TiCr2 [Fd-3m] by r2SCAN → formation energy per atom 0.1 eV per atom
K2ZnGeO4 [Pca21] by r2SCAN → formation energy per atom -1.9 eV per atom